Simulation summary

At the r²SCAN level, Ta2MoC3 (C2/m) (+0.75% uniaxial strain along [001]) shows a DOS near E_F (about ±0.4 eV) of 0.386 states/eV per atom, an energy difference ΔE with respect to the unstrained lattice of 0.858 meV/atom and a tension-positive uniaxial stress of 3.497 GPa.